Calculated properties

crystal, functional, remark, percentage of 4-coordinated Zn [%], percentage of 5-coordinated Zn [%], percentage of 6-coordinated Zn [%]
a-In-Ga-Zn-O with an In:Ga:Zn atomic ratio of 3:2:1, r2SCAN meta-GGA, a learned potential made the glass, 66, 33, 1